Simulation summary

Within GGA-PBEsol, Ag2In2GeS6 [Cc] (+3.38% shear strain between [010] and [001]) is found to have a harmonic average of the effective mass of holes over crystal directions of 0.932 mₑ, a strain energy per atom of 1.645 meV atom⁻¹ and a shear stress of 0.696 GPa.